Simulation summary

Task: estimate the r2SCAN+SOC result for LaTlSTe (R3m).
Answer: cell volume per atom 33.7 Å³ per atom

Task: estimate the hybrid DFT (HSE06) result for Na2GeN2 (I4/mmm).
Answer: cell parameter a 3.637 Å, unit cell dimension c 12.49 Å, density 2.946 g/cm^3, mean nearest-neighbour (NN) spacing 1.974 Å, d_min(Ge–first shell) 1.683 Å and longest Ge bond length in the first coordination shell 1.683 Å

Task: estimate the DFT (r2SCAN) result for Mn₅As (Cmmm) (in the unit cell of Co₅As) (remark: doubtful).
Answer: magnetic moment 0.51 Bohr magnetons per atom

Task: estimate the PET-OMat-S (machine-learned potential) result for NiNb₂O₆ (C2/m).
Answer: bulk modulus 106 GPa